## a-Si<sub>3</sub>N<sub>4</sub> surface bearing 4.3 NH<sub>2</sub> groups and 4.3 NH groups per nm², reaction N-H* + Ru(EtCp)(dmpd) → N-Ru(dmpd)* + EtCpH (Ru(EtCp)(dmpd) = (2,4-dimethylpentadienyl)(ethylcyclopentadienyl)ruthenium) at a full inhibitor layer of acetic acid (bound by AcOH + NH2* → C2H3O2* + NH3; 4.3 per nm²), less one molecule per cell,, 1.16 nm² surface unit cell, gas-phase pressure of 10 Pa
transition-state theory on r2SCAN+rVV10 results
remark: not checked against measurements; a spectator ligand has slipped on or left its metal; its edge-sharing tetrahedra may be unusually reactive; one patch of a glass that a learned potential made; the slab has a lower form; with estimated vibrations
log10 of the net rate per site in s⁻¹, ignoring competing reactions (150 °C): -26.9
log10 of the net rate per site in s⁻¹, ignoring competing reactions (250 °C): -22.2
log10 of the net rate per site in s⁻¹, ignoring competing reactions (350 °C): -19.1

## a-SiO<sub>2</sub> with a surface OH coverage of 4.1 per nm², reaction O-H* + Hf(OiPr)4 → O-Hf(OiPr)3* + iPrOH (Hf(OiPr)4 = tetraisopropoxohafnium) at a full inhibitor layer of acetic acid (bound by AcOH + OH* → C2H3O2* + H2O; 3.4 per nm²), less one molecule per cell,, 1.45 nm² surface unit cell, gas-phase pressure of 10 Pa
transition-state theory on ωB97M-V//r2SCAN+rVV10 results
remark: not checked against measurements; an unconfirmed saddle; one patch of a glass that a learned potential made; the separated products may be too high; the slab has a lower form; with estimated vibrations
log10 of the net rate per site in s⁻¹, ignoring competing reactions (150 °C): 3.2
log10 of the net rate per site in s⁻¹, ignoring competing reactions (250 °C): 4.0
log10 of the net rate per site in s⁻¹, ignoring competing reactions (350 °C): 3.7

## pristine W(110), reaction Hf(NMe2)4 → Hf(NMe2)3* + NMe2* (Hf(NMe2)4 = tetrakis(dimethylamido)hafnium) at a full inhibitor layer of C6H6 (bound by C6H6 → C6H5* + ½ H2; 2.7 per nm²), 1.48 nm² surface unit cell, gas-phase pressure of 10 Pa
transition-state theory on r2SCAN+rVV10 results
remark: not checked against measurements; from a constrained structure, not a true saddle; the final products' energy is unknown; the inhibitors move aside, over an unknown barrier; with estimated vibrations
log10 of the net rate per site in s⁻¹, ignoring competing reactions (150 °C): -31.6
log10 of the net rate per site in s⁻¹, ignoring competing reactions (250 °C): -26.9
log10 of the net rate per site in s⁻¹, ignoring competing reactions (350 °C): -23.7

## amorphous WO<sub>3</sub>, OH coverage 4.1 nm⁻² (native WOx model), reaction O-H* + Mo(NtBu)2(NMe2)2 → O-Mo(NtBu)2(NMe2)* + HNMe2 (Mo(NtBu)2(NMe2)2 = bis(tert-butylimido)bis(dimethylamido)molybdenum), 1.46 nm² surface unit cell, gas-phase pressure of 10 Pa
transition-state theory on r2SCAN+rVV10 results
remark: this method missed its lab check on sticking probabilities; a structure isn't fully relaxed; an upper limit; no saddle was found; one patch of a glass that a learned potential made; other bonds change too; the product isn't quite the equation's
log10 of the net rate per site in s⁻¹, ignoring competing reactions (150 °C): 4.2
log10 of the net rate per site in s⁻¹, ignoring competing reactions (250 °C): 4.1
log10 of the net rate per site in s⁻¹, ignoring competing reactions (350 °C): 4.1
log10 of the net rate per site in s⁻¹, ignoring competing reactions (450 °C): 4.0

## a-HfO<sub>2</sub> with a surface OH coverage of 6.7 per nm², reaction O-H* + Hf(MeCp)2Me(OMe) → O-Hf(MeCp)2Me* + MeOH (Hf(MeCp)2Me(OMe) = methoxo(methyl)bis(methylcyclopentadienyl)hafnium) at a full inhibitor layer of bis(dimethylamino)dimethylsilane (bound by SiMe2(NMe2)2 + H* → SiC4H12N* + C2H7N; 1.7 per nm²), less one molecule per cell,, 1.19 nm² surface unit cell, gas-phase pressure of 10 Pa
transition-state theory on ωB97M-V//r2SCAN+rVV10 results
remark: not checked against measurements; a spectator ligand has slipped on or left its metal; one patch of a glass that a learned potential made; with estimated vibrations
log10 of the net rate per site in s⁻¹, ignoring competing reactions (150 °C): -2.2
log10 of the net rate per site in s⁻¹, ignoring competing reactions (250 °C): -0.8
log10 of the net rate per site in s⁻¹, ignoring competing reactions (350 °C): -1.4

## bare TiN(100), reaction [C2H6N]* + Mo(C6H6)2 → [C2H6N]Mo(C6H6)* + C6H6 at a full inhibitor layer of bis(dimethylamino)dimethylsilane (bound by SiMe2(NMe2)2 → SiC4H12N* + C2H6N*; 1.1 per nm²), less one molecule per cell,, 1.78 nm² cell, gas at 10 Pa
transition-state theory on r2SCAN+rVV10 results
remark: not checked against measurements; a structure isn't fully relaxed; from a constrained structure, not a true saddle; its electronic state is in doubt; with estimated vibrations
log10 of the net rate per site in s⁻¹, ignoring competing reactions (150 °C): -17.1
log10 of the net rate per site in s⁻¹, ignoring competing reactions (250 °C): -13.8
log10 of the net rate per site in s⁻¹, ignoring competing reactions (350 °C): -11.5

## pristine Ru(0001), reaction Ru(PhEt)(Et-chd) → Ru(PhEt)* + Et-chd* (Ru(PhEt)(Et-chd) = (1-ethyl-1,4-cyclohexadiene)(ethylbenzene)ruthenium) at a full inhibitor layer of butylphosphonic acid (bound by BuPO3H2 → PC4H10O3* + ½ H2; 5.7 per nm²), less one molecule per cell,, 1.57 nm² surface unit cell, gas-phase pressure of 10 Pa
transition-state theory on rev-vdW-DF2//r2SCAN+rVV10 results
remark: not checked against measurements; from a constrained structure, not a true saddle; its electronic state is in doubt; the final products' energy is unknown; the inhibitors move aside, over an unknown barrier; the reference layer relaxed to a lower form; with estimated vibrations
log10 of the net rate per site in s⁻¹, ignoring competing reactions (150 °C): -88.2
log10 of the net rate per site in s⁻¹, ignoring competing reactions (250 °C): -71.4
log10 of the net rate per site in s⁻¹, ignoring competing reactions (350 °C): -59.9

## amorphous Al2O3 with 7.2 OH per nm², reaction O-H* + MoO2Cl2 → O-MoO2Cl* + HCl at a full inhibitor layer of ethanol (bound by EtOH + OH* → C2H5O* + H2O; 5.4 per nm²), less one molecule per cell,, 1.11 nm² cell, gas at 10 Pa
transition-state theory on r2SCAN+rVV10 results
remark: not checked against measurements; one patch of a glass that a learned potential made; the slab has a lower form; with estimated vibrations
log10 of the net rate per site in s⁻¹, ignoring competing reactions (250 °C): 2.9
log10 of the net rate per site in s⁻¹, ignoring competing reactions (400 °C): 2.0
log10 of the net rate per site in s⁻¹, ignoring competing reactions (550 °C): 1.4

## hydroxylated m-ZrO<sub>2</sub>(-111) surface (4.5 bridging OH/nm²), reaction O-H* + Zr(NMe2)4 → O-Zr(NMe2)3* + HNMe2 (Zr(NMe2)4 = tetrakis(dimethylamido)zirconium) at a full inhibitor layer of bis(dimethylamino)dimethylsilane (bound by SiMe2(NMe2)2 + H* → SiC4H12N* + C2H7N; 2.3 per nm²), 1.33 nm² surface unit cell, gas-phase pressure of 10 Pa
transition-state theory on optB88-vdW//r2SCAN+rVV10 results
remark: not checked against measurements; from a constrained structure, not a true saddle; the final products' energy is unknown; the reference layer relaxed to a lower form; with estimated vibrations
log10 of the net rate per site in s⁻¹, ignoring competing reactions (150 °C): -62.3
log10 of the net rate per site in s⁻¹, ignoring competing reactions (250 °C): -52.0
log10 of the net rate per site in s⁻¹, ignoring competing reactions (350 °C): -45.0

## pristine Cu(111), reaction HfCpCl3 → Hf(C5H5)Cl2* + Cl* (HfCpCl3 = trichloro(cyclopentadienyl)hafnium) at a full inhibitor layer of aniline (bound by aniline → C6H6N* + ½ H2; 5.4 per nm²), less one molecule per cell,, 1.48 nm² surface unit cell, gas-phase pressure of 10 Pa
transition-state theory on optB88-vdW//r2SCAN+rVV10 results
remark: not checked against measurements; the product can fall back, so it assumes a further step that takes 1 s; with estimated vibrations
log10 of the net rate per site in s⁻¹, ignoring competing reactions (150 °C): -18.8
log10 of the net rate per site in s⁻¹, ignoring competing reactions (250 °C): -15.5
log10 of the net rate per site in s⁻¹, ignoring competing reactions (350 °C): -14.6